Computed values

We ran r²SCAN on K$_2$VTe$_3$O$_{12}$ (space group No. 166) and found that its electric field gradient (EFG) V$_{zz}$ at potassium nuclei is 0.15 ×10²¹ V/m², its EFG asymmetry parameter η at the K site is 0.00, its magnitude of e²qQ/h at the K site is 0.219 MHz, its highest pure quadrupole resonance frequency of potassium is 0.110 MHz, its electric field gradient (EFG) V$_{zz}$ at vanadium nuclei is -9.84 ×10²¹ V/m² and its EFG asymmetry parameter η at the V site is 0.00. When Y5Pd4Ge6 (space group Immm) is calculated with r²SCAN, the interband contribution to ε$_2$ at 0.5 eV is 34, the interband contribution to ε$_2$ at 0.75 eV is 26, the interband contribution to ε$_2$ at 1 eV is 22, the interband contribution to ε$_2$ at 1.25 eV is 18, the interband contribution to ε$_2$ at 1.5 eV is 16 and the interband contribution to ε$_2$ at 2 eV is 18. When Sr$_2$Pt$_4$InSn$_3$ (space group No. 115) is calculated with r²SCAN, the abs. cross section per particle volume (small sphere in water, 400–700 nm) is 30 μm²/μm³ and the abs. cross section per particle volume (small sphere in water, 700–1350 nm) is 5.8 μm²/μm³. We ran r2SCAN+U on La2NiInO6 (space group P21/c) and found that its distance between the nearest nickel and oxygen atoms is 1.91 angstrom, its distance between the nearest indium and oxygen atoms is 2.11 angstrom and its distance between the nearest lanthanum and oxygen atoms is 2.37 angstrom. We ran r²SCAN on Ru4AlGe3 (space group P4/mmm) and found that its average partial charge on ruthenium by Bader partitioning is -0.80 e, its average partial charge on aluminum by Bader partitioning is 2.05 e and its average partial charge on germanium by Bader partitioning is 0.39 e. We ran r²SCAN on NaNiNpS$_3$ (space group No. 63) and found that its atomic volume is 21 Å³ per atom. When FeOsTe4 (space group P2/m) is calculated with r²SCAN, the ΔH$_f$ is -0.1 eV per atom. We ran r²SCAN on ZrNiZn$_2$ (space group No. 63) and found that its g(E$_F$) is 0.60 per eV per atom.